{"compound": "orthorhombic SnHf3Si2Ge2O16", "space_group": "#25", "method": "MACE-MPA-0 (machine-learned potential)", "modulus of rigidity (Hill average) [GPa]": 112.3, "VRH-averaged elastic modulus E [GPa]": 286.5, "largest normal-mode wavenumber at the simulation cell's Brillouin-zone center [cm⁻¹]": 808.8, "mixing energy relative to Sn2SiGeO8 and Hf2SiGeO8 in the Immm structure [meV/atom]": 1.193}
{"compound": "In4SbP3", "space_group": "P-43m", "method": "PET-OMAD-S (machine-learned potential)", "modulus of rigidity (Hill average) [GPa]": 27.67, "VRH-averaged elastic modulus E [GPa]": 71.39, "largest normal-mode wavenumber at the simulation cell's Brillouin-zone center [cm⁻¹]": 296.8, "mixing energy relative to InP and InSb in the F-43m structure [meV/atom]": 36.98, "Poisson's ratio (Voigt–Reuss–Hill average)": 0.290, "theoretical Vickers hardness (H_v, empirical model) [GPa]": 4.178}
{"compound": "orthorhombic CuAgAs2S2", "space_group": "#31", "method": "SevenNet-l3i5 (machine-learned potential)", "modulus of rigidity (Hill average) [GPa]": 16.33, "VRH-averaged elastic modulus E [GPa]": 44.44}
{"compound": "HfTiSi4", "space_group": "F222", "method": "MACE-MPA-0 (machine-learned potential)", "modulus of rigidity (Hill average) [GPa]": 94.68, "VRH-averaged elastic modulus E [GPa]": 235.7, "Poisson's ratio (Voigt–Reuss–Hill average)": 0.244, "longitudinal acoustic velocity (polycrystalline average) [km/s]": 6.728, "transverse sound velocity v_t of the polycrystalline aggregate [km/s]": 3.912, "Θ_D (elastic) [K]": 522.2}
{"compound": "monoclinic In6Se5S", "space_group": "#8", "method": "PET-OMat-S+D3(BJ) (machine-learned potential)", "modulus of rigidity (Hill average) [GPa]": 14.09, "VRH-averaged elastic modulus E [GPa]": 36.06}
{"compound": "HgZnSe2", "space_group": "P63mc", "method": "PET-MAD-S 1.6 (machine-learned potential)", "modulus of rigidity (Hill average) [GPa]": 19.40, "VRH-averaged elastic modulus E [GPa]": 51.76, "C11 [GPa]": 74.95, "C12 [GPa]": 39.69, "C13 [GPa]": 35.99, "C33 [GPa]": 98.04}
{"compound": "orthorhombic ordered Zr0.5Ti0.5GeO4", "space_group": "#71", "method": "MACE-MPA-0 (machine-learned potential)", "modulus of rigidity (Hill average) [GPa]": 101.9, "VRH-averaged elastic modulus E [GPa]": 260.0, "mixing energy relative to TiGeO4 and ZrGeO4 in the Cmmm structure [meV/atom]": 7.586}
{"compound": "trigonal ordered W0.5Mo0.5Se0.5S1.5", "space_group": "#156", "method": "PBE+D3(BJ)", "modulus of rigidity (Hill average) [GPa]": 46.63, "VRH-averaged elastic modulus E [GPa]": 112.1, "mixing energy relative to WMoSe4 and WMoS4 in the P-6m2 structure [meV/atom]": -1.827, "Poisson's ratio (Voigt–Reuss–Hill average)": 0.202}
{"compound": "hexagonal WSiC2", "space_group": "#186", "method": "SevenNet-l3i5 (machine-learned potential)", "modulus of rigidity (Hill average) [GPa]": 83.04, "VRH-averaged elastic modulus E [GPa]": 227.5, "C11 [GPa]": 421.0, "C12 [GPa]": 209.3, "C13 [GPa]": 215.4, "C33 [GPa]": 508.8}
{"compound": "rock-salt tin monoselenide", "space_group": "#225", "method": "GGA-PBEsol", "remark": "doubtful", "modulus of rigidity (Hill average) [GPa]": 30.88, "VRH-averaged elastic modulus E [GPa]": 78.71, "C11 [GPa]": 146.5, "C12 [GPa]": 14.03, "C44 [GPa]": 17.49, "Poisson's ratio (Voigt–Reuss–Hill average)": 0.275, "measured": "SnSe (Pnma): shear modulus 9.7 GPa (ultrasonic pulse echo), Young's modulus 26.4 GPa (ultrasonic pulse echo); SnSe (α, Pnma): Poisson's ratio 0.22"}
{"compound": "hexagonal ordered W0.5Mo0.5O2", "space_group": "#187", "method": "PET-OMat-S+D3(BJ) (machine-learned potential)", "modulus of rigidity (Hill average) [GPa]": 62.14, "VRH-averaged elastic modulus E [GPa]": 161.6, "C11 [GPa]": 543.8, "C12 [GPa]": 198.8, "C13 [GPa]": 8.05, "C33 [GPa]": 111.4}
{"compound": "monoclinic ordered ZnGa0.5Al0.5InO4", "space_group": "#12", "method": "MACE-MPA-0+D3(BJ) (machine-learned potential)", "modulus of rigidity (Hill average) [GPa]": 70.42, "VRH-averaged elastic modulus E [GPa]": 184.8, "largest normal-mode wavenumber at the simulation cell's Brillouin-zone center [cm⁻¹]": 624.0, "mixing energy relative to Zn2GaAl3O8 and Zn2GaIn3O8 in the R-3m structure [meV/atom]": 33.12, "Poisson's ratio (Voigt–Reuss–Hill average)": 0.312, "longitudinal acoustic velocity (polycrystalline average) [km/s]": 6.552}
{"compound": "SnSiC2", "space_group": "P63mc", "method": "GGA-PBE", "modulus of rigidity (Hill average) [GPa]": 115.6, "VRH-averaged elastic modulus E [GPa]": 278.7, "C11 [GPa]": 319.2, "C12 [GPa]": 86.57}
{"compound": "rhombohedral ordered In0.4Ga0.6P0.2As0.8", "space_group": "#160", "method": "PET-OMAD-S (machine-learned potential)", "modulus of rigidity (Hill average) [GPa]": 31.33, "VRH-averaged elastic modulus E [GPa]": 80.20, "C11 [GPa]": 108.2, "C12 [GPa]": 39.28, "C13 [GPa]": 32.45, "C33 [GPa]": 121.7}
{"compound": "orthorhombic RuTaO4", "space_group": "#47", "method": "SevenNet-0 (machine-learned potential)", "modulus of rigidity (Hill average) [GPa]": 62.80, "VRH-averaged elastic modulus E [GPa]": 172.8, "largest normal-mode wavenumber at the simulation cell's Brillouin-zone center [cm⁻¹]": 689.0, "Poisson's ratio (Voigt–Reuss–Hill average)": 0.376, "longitudinal acoustic velocity (polycrystalline average) [km/s]": 6.161, "transverse sound velocity v_t of the polycrystalline aggregate [km/s]": 2.745}
{"compound": "monoclinic InAl2Sc9N12", "space_group": "#12", "method": "PET-OMat-S+D3(BJ) (machine-learned potential)", "modulus of rigidity (Hill average) [GPa]": 148.3, "VRH-averaged elastic modulus E [GPa]": 358.9, "largest normal-mode wavenumber at the simulation cell's Brillouin-zone center [cm⁻¹]": 696.1, "mixing energy relative to Sc3InN4 and Sc3AlN4 in the R-3m structure [meV/atom]": 10.82}
{"compound": "Zn2SnGeO6", "space_group": "C2/m", "method": "GGA-PBEsol", "modulus of rigidity (Hill average) [GPa]": 69.72, "VRH-averaged elastic modulus E [GPa]": 176.8, "largest normal-mode wavenumber at the simulation cell's Brillouin-zone center [cm⁻¹]": 727.1, "mixing energy relative to ZnSnO3 and ZnGeO3 in the C2/m structure [meV/atom]": 7.057, "Poisson's ratio (Voigt–Reuss–Hill average)": 0.268, "longitudinal acoustic velocity (polycrystalline average) [km/s]": 6.030}
{"compound": "monoclinic AgAu6", "space_group": "#12", "method": "PET-OMAD-S (machine-learned potential)", "modulus of rigidity (Hill average) [GPa]": 23.67, "VRH-averaged elastic modulus E [GPa]": 67.48}
{"compound": "SnGe2SSe2", "space_group": "P3m1", "method": "PET-OMAD-S (machine-learned potential)", "modulus of rigidity (Hill average) [GPa]": 25.44, "VRH-averaged elastic modulus E [GPa]": 64.44, "C11 [GPa]": 94.72, "C12 [GPa]": 26.69, "C13 [GPa]": 35.00, "C33 [GPa]": 48.81}
{"compound": "alpha-Sn", "space_group": "Fd-3m", "method": "PET-OMAD-S (machine-learned potential)", "modulus of rigidity (Hill average) [GPa]": 18.45, "VRH-averaged elastic modulus E [GPa]": 48.25, "C11 [GPa]": 57.76, "C12 [GPa]": 33.81, "C44 [GPa]": 24.65, "measured": "C11 69 GPa (semiconducting form), C12 29 GPa (diamond), C44 36 GPa (gray tin (α), single crystal); Sn (body-centred tetragonal, I41/amd): shear modulus 19 GPa; Sn (β, I41/amd): Young's modulus 54 GPa"}
{"compound": "monoclinic ordered GaSb0.4P0.4As0.2", "space_group": "#6", "method": "PET-MAD-S 1.6 (machine-learned potential)", "modulus of rigidity (Hill average) [GPa]": 38.42, "VRH-averaged elastic modulus E [GPa]": 95.38, "largest normal-mode wavenumber at the simulation cell's Brillouin-zone center [cm⁻¹]": 341.5, "mixing energy relative to Ga5P4As and Ga5Sb4As in the R3m structure [meV/atom]": 48.15}
{"compound": "orthorhombic AlGa3Sb3Bi", "space_group": "#25", "method": "PET-MAD-S 1.6 (machine-learned potential)", "modulus of rigidity (Hill average) [GPa]": 27.32, "VRH-averaged elastic modulus E [GPa]": 68.69, "largest normal-mode wavenumber at the simulation cell's Brillouin-zone center [cm⁻¹]": 304.8, "mixing energy relative to Ga4Sb3Bi and Al4Sb3Bi in the Pmm2 structure [meV/atom]": 6.913, "Poisson's ratio (Voigt–Reuss–Hill average)": 0.257, "longitudinal acoustic velocity (polycrystalline average) [km/s]": 3.848}
{"compound": "trigonal Si4C3Sn", "space_group": "#156", "method": "PET-MAD-S 1.6 (machine-learned potential)", "modulus of rigidity (Hill average) [GPa]": 92.83, "VRH-averaged elastic modulus E [GPa]": 229.8, "C11 [GPa]": 251.9, "C12 [GPa]": 87.92, "C13 [GPa]": 70.89, "C33 [GPa]": 362.8}
{"compound": "orthorhombic ordered Sn0.5Si0.25Ge0.25O2", "space_group": "#71", "method": "MACE-MPA-0 (machine-learned potential)", "modulus of rigidity (Hill average) [GPa]": 113.0, "VRH-averaged elastic modulus E [GPa]": 286.3, "largest normal-mode wavenumber at the simulation cell's Brillouin-zone center [cm⁻¹]": 777.2, "mixing energy relative to SnGeO4 and SnSiO4 in the Cmmm structure [meV/atom]": 2.443}